cesium titanium oxide Cs2Ti4O9 (space group C2/m) / r²SCAN+rVV10 / heat of formation -3.15 eV per atom
aluminum sulfide Al5S8 (space group F-43m) / r²SCAN+rVV10 / net magnetic moment μ 0.07 μB per atom
zirconium germanide Zr5Ge3 (space group P63/mcm) / DFT (PBEsol) / phonon-limited electrical resistivity at 300 K in the lowest-resistivity direction 25.14 μΩ-cm / resistivity anisotropy ρ_max/ρ_min 2.22 / phonon contribution to the electrical resistivity at 77 K (Ziman formula) 5.87 μΩ-cm / temperature coefficient of the phonon-limited resistivity at 300 K 0.365 % per K / Drude relaxation time at 300 K 16.5 fs / DFT-PBEsol intraband plasma frequency 2.73 eV
corundum-type V2O3 (space group R-3c), (10-14) surface / r2SCAN meta-GGA / work function φ 4.36 eV; vs measured: V2O3 (R-3c): work function = 4.9 eV (photoemission spectroscopy)
scandium titanium nitride ScTi4N5 (space group Immm) / r2SCAN meta-GGA / modulus of rigidity 194 GPa / Young's modulus (Y) 472 GPa
intermetallic CaCu2Ga3 (space group P6/mmm) / r2SCAN meta-GGA / B0 87 GPa
strontium zinc arsenide SrZn2As2 (space group P-3m1) / DD-r²SCANH with spin-orbit coupling / calculated E_gap 1.09 eV
yttrium iridium oxide Y6Ir2O (space group P21/c) / r2SCAN meta-GGA / mass density 7.31 g/cm3 / formation energy ΔEcp relative to the most competing phases 28 meV per atom / cohesive energy (E_coh) 5.87 eV per atom / DOS at EF 0.76 per eV per atom
intermetallic Tm4NiHg (space group F-43m) / r2SCAN meta-GGA / mass density 10.91 g/cm3 / formation energy ΔEcp relative to the most competing phases 5 meV per atom / DOS at EF 0.81 per eV per atom
InCuSeS (space group I212121) / MPB, on r²SCAN with the gap of HSE06 / minimum waveguide pitch (two guides, λ = 1310 nm) 1054 nm
strontium cerium oxide Sr2CeO4 (space group Pbam) / HSE06, with a core hole and no reference / average O 1s binding energy (HSE06, core hole) 525.86 eV
tetragonal CsN3 (space group I4/mcm) / HSE06, on the structure from r²SCAN / high-frequency dielectric constant (HSE06) 2.52
gallium niobium oxide GaNb3O9 (space group Pmc21), (110) surface / r2SCAN meta-GGA / surface energy 0.89 J/m^2
zinc blende MgSe / an optimally tuned hybrid with spin-orbit coupling / calculated E_gap 4.62 eV; vs measured: band gap = 4.05 eV (zinc blende, 300 K)
calcium fluoride CaF2 (space group Fm-3m) / DD-r²SCANH / lowest direct band-to-band transition energy minus band gap in DD-r2SCANH 0.28 eV
2H-MoS2 (space group P63/mmc) / HSE06 with spin-orbit coupling where it matters, at 300 K / conduction-band DOS effective mass from HSE06 3.70 mₑ